At the vdW-DF-cx level, Hf2IrMn3Ti2 in Pmmm shows a total magnetic moment per atom of 0.13 μB per atom.

At the DFT-HSE06 level, Br3Li2Rb in Immm shows a lattice parameter along the a axis of 4.429 Å, a b lattice parameter of 5.636 Å, a c-axis length of 13.43 Å, a calculated density of 3.359 g/cc, a nearest-neighbor distance averaged over all atoms of 2.741 Å and a mean interatomic distance between bromine and its 2 nearest neighbouring atoms of 2.583 Å.

At the PET-OMat-S (machine-learned potential) level, Rh8Pd in I4/mmm shows a cell volume per atom of 14.2 Å³/atom.

At the DFT-r2SCAN level, Sn6SiGe3 in Imm2 shows a calculated density of 5.351 g/cc, a nearest-neighbor distance averaged over all atoms of 2.636 Å, a lattice parameter along the a axis of 4.358 Å, a b lattice parameter of 4.383 Å, a c-axis length of 31.14 Å and a mean interatomic distance between silicon and its 4 nearest neighbouring atoms of 2.578 Å.

At the DFT-PBEsol level, CoFe4Mn(11-20) in P3m1 (3.6 Å thick film) (remark: doubtful: a missing or small moment may come from starting with too little spin, or none) shows an electronic DOS in a window of about ±0.2 eV centered on the Fermi energy of 1.933 states/eV per atom.

At the GAM level, ordered K0.6Na0.4I(010) in Immm (10.3 Å thick film) shows a calculated direct gap E_g,dir of 3.630 eV.

According to r2SCAN+SOC, Ga3RhSr(100) in I4mm (13.0 Å thick film) (remark: doubtful: the cell's symmetry or starting geometry may have kept it from a lower structure) has an electronic DOS in a window of about ±0.2 eV centered on the Fermi energy of 0.517 states/eV per atom.

According to DFT-HSE06, Sb incorporated on the Si sublattice in Co2HfSi2 in I4/mmm (substitution level 1/10) has an electronic DOS in a window of about ±0.4 eV centered on the Fermi energy of 0.299 states/eV per atom.

At the DFT-r2SCAN level, Nb3Si2Ti in Fmm2 shows a mean interatomic distance between niobium and its 15 nearest neighbouring atoms of 3.018 Å.

At the DFT-HSE06 level, CuIn3La3Pt2 in P-62m (remark: doubtful: it includes the strain energy of another functional's geometry) shows a ΔE_f of -0.94 eV atom⁻¹.

According to PET-OMAD-S+D3(BJ) (machine-learned potential), ordered Ga0.5Al0.5P(100) in C2/m (19.3 Å thick film) has a surface energy per unit area of 0.82 J/m².

According to DFT-r2SCAN, CaLiSnTl in F-43m has a lattice parameter along the a axis of 7.406 Å, a calculated density of 6.051 g/cc, a nearest-neighbor distance averaged over all atoms of 3.207 Å and a mean interatomic distance between lithium and its 8 nearest neighbouring atoms of 3.207 Å.

At the HSE06+D3 level, a sheet of Hf3S4Se2 in P31m (number of layers: 2) shows a nearest-neighbor distance averaged over all atoms of 2.561 Å, a distance between the outermost atomic planes of 9.221 Å and a mean interlayer d-spacing of 6.208 Å.

According to DFT-HSE06, In3LiNa2Nb3Rh3 in Imm2 has a cell volume per atom of 16.4 Å³/atom.

At the DFT-r2SCAN level, Bi incorporated on the S sublattice (next to 1 S) in BaPd2S4 in P21/m (substitution level 1/16) shows a total magnetization of the cell of 1 μ_B and a max. atomic spin moment m_s of 0.256 μ_B.

According to PET-OMat-S (machine-learned potential), AlY8(100) in I4/mmm (10.4 Å thick film) has a surface energy per unit area of 0.88 J/m².

According to DFT-HSE06, the (100) surface of CrB-type YGe in Cmcm (10.6 Å film) has an electron work function of 3.81 eV.

At the DFT-r2SCAN level, the neutral P vacancy in PV3 in Pm-3n (V-rich environment, 32 atoms per supercell) shows an E_form of 3.47 eV.

At the DFT-PBEsol level, a neutral Ge vacancy (site 1 of 4) in Sn3Ge4SeTe6 in Cm (42-atom cell, from the pure elements) shows an E_form of 0.38 eV.

At the DFT-HSE06 level, the (010) surface of InAl2AsSb2 in Imm2 (12.9 Å film) shows a nearest-neighbor distance averaged over all atoms of 2.557 Å, a slab thickness d between the centres of the outermost atoms of 11.48 Å and a smallest interatomic separation of 2.435 Å.

At the DFT-PBEsol level, Pt4PdCu7 in P-3m1 shows a B_0 of 212 GPa.

According to DFT-HSE06, InRh4Sn6(100) in I-42m (10.3 Å thick film) has a calculated bandgap of 0.00 eV.

At the DFT-PBEsol level, N incorporated on the O sublattice in AsF2OSbSr2Ti2 in I4mm (substitution level 1/4) shows a ΔE_sub of 2.25 eV.

According to DFT-PBEsol, Sr3EuMg4Bi8 in Amm2 has a mean interatomic distance between strontium and its 12 nearest neighbouring atoms of 3.628 Å.

According to DFT-HSE06, InPd2Ti(11-20) in P63/mmc (8.7 Å thick film) has an electronic DOS in a window of about ±0.2 eV centered on the Fermi energy of 0.495 states/eV per atom.

At the DFT-HSE06 level, the neutral Co vacancy (site 1 of 2) in Co2MoRu7 in Cm (30-site supercell) shows an electronic DOS in a window of about ±0.4 eV centered on the Fermi energy of 0.773 states/eV per atom.

According to DFT-PBEsol, Sb incorporated on the Bi sublattice in BiPd6Zn in P4/mmm (substitution level 1/4) has an electronic DOS in a window of about ±0.4 eV centered on the Fermi energy of 0.665 states/eV per atom.

According to DFT-r2SCAN, Fe substituting for Al (next to 9 Al and 3 Mo) in MoAl5 in C2/c (1 in 30) has a lattice parameter along the a axis of 8.488 Å, a b lattice parameter of 4.903 Å, a c-axis length of 9.140 Å, an average distance from the dopant site to its 12 nearest neighbors of 2.749 Å and a relative change in volume per atom of -0.529 %.

At the MS-PBEl level, the neutral Te vacancy in CHfTeZr in P63mc (relative to the pure elements, supercell of 32 atoms) (remark: doubtful: it includes the strain energy of another functional's geometry) shows an E_form of 2.86 eV.

At the DFT-r2SCAN level, CdPb2S3(100) in Imm2 (4.2 Å thick film) shows a nearest-neighbor distance averaged over all atoms of 2.637 Å, a slab thickness d between the centres of the outermost atoms of 3.247 Å and a smallest interatomic separation of 2.539 Å.

According to PET-OMat-S+D3(BJ) (machine-learned potential), As substituting for Ge in kesterite Cu2ZnGeS4 in I-4 (1 in 4) has a ΔE_sub of 1.54 eV.

At the DFT-r2SCAN level, AlMo2Ti in F-43m shows an electronic DOS in a window of about ±0.4 eV centered on the Fermi energy of 0.864 states/eV per atom.